DFT results

Crystal & Space group & System & Method & Remark & Result \\
\hline
rutile-type IrO$_2$ & - & substitutional Fe impurity at the Ir site (Fe$_{Ir}$), 1 in every 8 substituted & PBEsol & - & N(E) within ~0.4 eV of E$_F$ 0.490 states/eV per atom; spin polarization around the Fermi energy -3.47 %; net magnetic moment of the simulation cell (spin only) 0.970 Bohr magnetons; largest local magnetic moment (spin contribution) 0.968 Bohr magnetons \\
orthorhombic W$_4$Ge$_3$Si$_5$ & Amm2 & - & rSCAN & - & N(E) within ~0.4 eV of E$_F$ 0.133 states/eV per atom \\
hexagonal diamond Sn & - & - & PBE & - & N(E) within ~0.4 eV of E$_F$ 0.107 states/eV per atom \\
cubic BiInIr & F$\bar{4}$3m & substitutional Sb impurity at the Bi site (Sb$_{Bi}$), 1 in every 8 substituted & TPSS & - & N(E) within ~0.4 eV of E$_F$ 0.479 states/eV per atom \\
orthorhombic Fe$_2$Mn$_2$NaKAs$_4$ & Cmm2 & - & PBEsol & - & N(E) within ~0.4 eV of E$_F$ 0.658 states/eV per atom; spin polarization around the Fermi energy -31.29 %; largest local magnetic moment (spin contribution) 1.696 Bohr magnetons; mixing energy relative to KMnFeAs$_2$ and NaMnFeAs$_2$ in the Cmme structure 9.288 meV atom⁻¹ \\
monoclinic Zr$_2$Hf$_4$C$_3$N$_3$ & C2/m & - & r2SCAN & - & N(E) within ~0.4 eV of E$_F$ 0.256 states/eV per atom \\
hexagonal CdMg$_3$ & P6$_3$/mmc & - & PBEsol+D3(BJ) & doubtful & N(E) within ~0.4 eV of E$_F$ 0.330 states/eV per atom \\
SmMn$_{2}$Si$_{2}$ & I4/mmm & substitutional Ge impurity at the Si site, 1 in every 10 substituted & PBEsol & doubtful & N(E) within ~0.4 eV of E$_F$ 1.767 states/eV per atom; spin polarization around the Fermi energy 57.75 % \\
rhombohedral Li$_2$Si & R$\bar{3}$m & neutral vacant Li site (Va$_{Li}$) (11-fold site), supercell size: 24 atoms & r2SCAN+D3(BJ) & - & N(E) within ~0.4 eV of E$_F$ 0.172 states/eV per atom \\
orthorhombic Ta$_2$CN & Pmma & substitutional O impurity at the N site (O$_{N}$), 1 in every 8 substituted & PBE & - & N(E) within ~0.4 eV of E$_F$ 0.417 states/eV per atom \\
HfTaSi & Amm2 & - & SCAN & doubtful: the average over energy may be far from the value at the Fermi level itself, and can even change the other way & N(E) within ~0.4 eV of E$_F$ 0.637 states/eV per atom \\
Mn2ZnTe3 & P-3m1 & neutral Mn-on-Te antisite (next to 3 Mn and 3 Zn), 24-atom cell & PBEsol & - & N(E) within ~0.4 eV of E$_F$ 0.632 states/eV per atom; spin polarization around the Fermi energy -16.70 %; net magnetic moment of the simulation cell (spin only) 32.81 Bohr magnetons; largest local magnetic moment (spin contribution) 3.806 Bohr magnetons \\